formula & symmetry & case & method & remark & result \\
\hline
ZnTe & F-43m & Sn on Te's site & HSE06 & - & E_ZPL (electron capture, initial charge 0) 1.35 eV; relaxation energy for electron capture in charge state 0 0.33 eV; mean phonon energy of the q → q − 1 electron-capture transition with q = 0 18 meV; lower limit on the Huang–Rhys factor for electron capture by a center of charge 0 18.1; classical NMP barrier (e⁻ capture, initial charge state 0) 0.80 eV; PL band maximum ħω_max for radiative capture of a CBM electron in charge state 0 1.02 eV \\
hydroxylated monoclinic ZrO2(-111), with 4.5 bridging OH per nm² & - & reaction O-H* + Mo(NMe2)4 → O-Mo(NMe2)3* + HNMe2 (Mo(NMe2)4 = tetrakis(dimethylamido)molybdenum), 1.33 nm² cell, gas at 10 Pa & transition-state theory on optB88-vdW//r2SCAN+rVV10 & r2SCAN+rVV10 missed its lab check on sticking probabilities; a lower path may exist; includes a rearrangement of the surface; its electronic state is in doubt & Arrhenius E_a of the reaction from the adsorbed state at 250 °C 0.36 eV; log10 of the forward rate constant from the adsorbed state (s⁻¹) at 250 °C 8.9 \\
gaseous SiHFI2 & - & name: fluorodiiodosilane & ωB97M-V//ωB97X-D3(BJ) & - & contribution of iodine 5p atomic orbitals to the molecular orbital holding the excess electron in the relaxed anion 43 %; contribution of silicon 3p atomic orbitals to the molecular orbital holding the excess electron in the relaxed anion 26 %; contribution of silicon 3s atomic orbitals to the molecular orbital holding the excess electron in the relaxed anion 22 %; root-mean-square (RMS) radius of the orbital occupied by the extra electron in the geometry-optimized anion 2.5 Å \\
bare α-Al2O3(0001) & - & C atom (bonded to 3 H and C; 2.9 Å above the adsorbate-free surface's top heavy atom) of intact adsorbed AlEt3, coverage 0.73 per nm² & r2SCAN+rVV10 & at best metastable, as a reacted form is lower & interatomic distance between bonded C and H atoms 1.09 Å; bond length d(C-C) 1.54 Å \\